DFT results

Calculations on Zn_Al near the a-Al<sub>2</sub>O<sub>3</sub>/a-InGaZnO<sub>4</sub> interface (site in the amorphous Al<sub>2</sub>O<sub>3</sub> film, 0.9 Å off interface 1, CN = 4 (O)) with HSE06 (remark: one site in one model; a metastable level; the glass itself may hold the carrier; includes a wider rearrangement of the stack; not converged with the cell's size; this method missed its lab check; includes rebonding) yield a vertical charge transition level above the VBM of amorphous InGaZnO<sub>4</sub> (charge 0 → -1) of 3.00 eV, an E<sub>relax</sub> after vertical transition (0 → -1) of 2.04 eV and an offset ΔQ of the potential energy minima in the configuration coordinate diagram, 0/-1 of 11.4 amu^½ Å.